Calculated properties

crystal & symmetry & system & functional & remark & result \\
\hline
double perovskite La2FeCoO6 & No. 148 & - & PBEsol & - & total magnetic moment per atom 0.50 μB/atom \\
orthorhombic Tl2TiO3(100) slab & No. 62 & 6.3 Å thick & HSE06 & - & conduction band minimum below the vacuum level 2.12 eV \\
tetragonal BaMg6Sn2 & No. 123 & Al_Mg center (14-fold site), 1 out of 24 & HSE06 & doubtful & ΔE_sub 0.29 eV \\
hexagonal Zr3PtNi2Zn3(10-10) slab & No. 189 & 18.0 Å thick & PBEsol & - & density of states within about 0.2 eV of the Fermi energy 0.770 states/eV per atom \\